Calculated properties

Within transition-state theory on r2SCAN+rVV10, the reaction Ru(dmbd)(CO)3 → C9H9O3Ru* + H* (by C-H scission; Ru(dmbd)(CO)3 = tricarbonyl(2,3-dimethylbutadiene)ruthenium) at a full inhibitor layer of pyridine (bound by pyridine → pyridine*; 2.5 per nm²) on pristine Ru(0001) (10 Pa gas pressure, 1.57 nm² cell) (remark: not checked against measurements; with estimated vibrations) is found to have a log10 of the prefactor of the reaction from the adsorbed state in s⁻¹ (250 °C) of 11.7 and a log10 of the rate constant of the reaction from the adsorbed state in s⁻¹ (250 °C) of -5.8.
The reaction [C2H3O2]* + Hf(NO3)4 → NO3* + [C2H3O2]Hf(NO3)3 at a full inhibitor layer of acetic acid (bound by AcOH + OH* → C2H3O2* + H2O; 3.4 per nm²) on amorphous SiO₂ film surface with an areal OH density of 4.1/nm² (10 Pa gas pressure, 1.45 nm² cell) was studied in transition-state theory on r2SCAN+rVV10 (remark: not checked against measurements; an unconfirmed saddle; one patch of a glass that a learned potential made; the slab has a lower form; with estimated vibrations), where its log10 of the prefactor of the reaction from the adsorbed state in s⁻¹ (250 °C) equals 13.1 and its log10 of the rate constant of the reaction from the adsorbed state in s⁻¹ (250 °C) equals -5.1.
Within transition-state theory on r2SCAN+rVV10, the reaction O-H* + Ru(EtCp)2 → O-Ru(EtCp)* + EtCpH (Ru(EtCp)2 = bis(ethylcyclopentadienyl)ruthenium) at a full inhibitor layer of butylphosphonic acid (bound by BuPO3H2 + OH* → PC4H10O3* + H2O; 3.3 per nm²) on amorphous HfO₂ film surface with an areal OH density of 6.7/nm² (10 Pa gas pressure, 1.19 nm² cell) (remark: not checked against measurements; one patch of a glass that a learned potential made; with estimated vibrations) is found to have a log10 of the prefactor of the reaction from the adsorbed state in s⁻¹ (250 °C) of 12.5 and a log10 of the rate constant of the reaction from the adsorbed state in s⁻¹ (250 °C) of -21.7.
Within transition-state theory on r2SCAN+rVV10, the reaction [C2H3O2]* + Hf(OiPr)4 → OiPr* + [C2H3O2]Hf(OiPr)3* (Hf(OiPr)4 = tetraisopropoxohafnium) at a full inhibitor layer of acetic acid (bound by AcOH → C2H3O2* + ½ H2; 7.4 per nm²) on pristine W(110) (10 Pa gas pressure, 1.48 nm² cell) (remark: not checked against measurements; from a constrained structure, not a true saddle; with estimated vibrations) is found to have a log10 of the prefactor of the reaction from the adsorbed state in s⁻¹ (250 °C) of 10.3 and a log10 of the rate constant of the reaction from the adsorbed state in s⁻¹ (250 °C) of -58.1.